An O atom (bonded to 1 Ga and 2 Zn; 3.35 Å from the defect) at an O vacancy holding one H (charge +1; as H on metal; the missing O was bonded to 4 Zn; nearest metals Zn at 1.7 Å, Zn at 2.0 Å, Zn at 2.2 Å, Zn at 2.7 Å and Zn at 3.2 Å) in amorphous Ga-Zn mixed oxide with a molar Ga-to-Zn ratio of 1:2 was studied in HSE06 on r²SCAN geometries (remark: such values missed their lab check; a learned potential made the glass), where its oxygen-17 quadrupolar coupling C_Q equals 5.43 MHz.
Within r²SCAN, an O atom (bonded to 1 In and 2 Ga at 1.83 to 2.11 Å) (the higher in coupling of 2 such) in amorphous In-Ga mixed oxide with a molar In-to-Ga ratio of 1:2 (sample 7, generated by quenching, no defect introduced) (remark: such values missed their lab check; a learned potential made the glass) is found to have an oxygen-17 quadrupolar coupling C_Q of 5.52 MHz and an asymmetry parameter η of the electric field gradient tensor of 0.36.
An O atom (bonded to 4 In; 3.55 Å from the defect) at interstitial H (charge +1; as a hydroxyl; nearest metals In at 2.6 Å, In at 2.7 Å, In at 2.7 Å, In at 2.8 Å and In at 2.8 Å) in amorphous In-Zn mixed oxide with a molar In-to-Zn ratio of 5:1 was studied in LAK on r²SCAN geometries (remark: such values missed their lab check; a learned potential made the glass), where its oxygen-17 quadrupolar coupling C_Q equals 1.32 MHz.
An O atom (bonded to 2 Ga and 2 Zn at 1.90 to 2.27 Å) in amorphous Ga-Zn mixed oxide with a molar Ga-to-Zn ratio of 1:1 (sample 7, generated by quenching, no defect introduced) was studied in r²SCAN (remark: such values missed their lab check; a learned potential made the glass), where its oxygen-17 quadrupolar coupling C_Q equals -3.34 MHz and its asymmetry parameter η of the electric field gradient tensor equals 0.52.
Within LAK on r²SCAN geometries, an O atom (bonded to 1 In, 1 Ga and 2 Zn; to 1 In, 2 Ga and 1 Zn without the defect; 3.92 Å from the defect) at interstitial H (charge +1; as a hydroxyl; nearest metals Zn at 2.4 Å, Zn at 2.4 Å, Zn at 2.5 Å, In at 2.8 Å and Ga at 2.8 Å) in amorphous In-Ga-Zn-O (In:Ga:Zn = 1:3:6) (remark: such values missed their lab check; a learned potential made the glass; includes a lasting rearrangement of the glass) is found to have an oxygen-17 quadrupolar coupling C_Q of -1.95 MHz.
Within LAK on r²SCAN geometries, an O atom (bonded to 3 In and 1 Zn; 3.60 Å from the defect) at interstitial H (charge -1; as a hydroxyl; nearest metals Zn at 2.4 Å, Zn at 2.7 Å, Zn at 2.7 Å, In at 2.8 Å and In at 2.9 Å) in amorphous In-Zn mixed oxide with a molar In-to-Zn ratio of 2:1 (remark: such values missed their lab check; a learned potential made the glass; it may ionize in a larger cell; metals trap two of the electrons, and in HSE06 such forms are almost never as stable as charge +1; includes a lasting rearrangement of the glass; the sign means little, as η is near 1) is found to have an oxygen-17 quadrupolar coupling C_Q of 2.04 MHz.
An O atom (bonded to 4 In at 2.14 to 2.21 Å) in amorphous In₂O₃ (a-In₂O₃) (sample 5, generated by quenching, no defect introduced) was studied in r²SCAN (remark: such values missed their lab check; a learned potential made the glass), where its oxygen-17 quadrupolar coupling C_Q equals 1.53 MHz and its asymmetry parameter η of the electric field gradient tensor equals 0.68.
An O atom (bonded to 4 Zn at 1.83 to 2.13 Å) in amorphous In-Zn mixed oxide with a molar In-to-Zn ratio of 1:2 (sample 6, generated by quenching, no defect introduced) was studied in r²SCAN (remark: such values missed their lab check; a learned potential made the glass), where its oxygen-17 quadrupolar coupling C_Q equals 2.29 MHz and its asymmetry parameter η of the electric field gradient tensor equals 0.50.